{"compound": "gas-phase reaction CH2NH → CHNH + H", "method": "a collision-limit estimate on CCSD(T)//PBE0-D3(BJ) with Lindemann falloff", "remark": "not checked against measurements", "common logarithm of an upper bound to k in s⁻¹ at 300 °C, N₂ bath gas at 100 Pa": -23.4}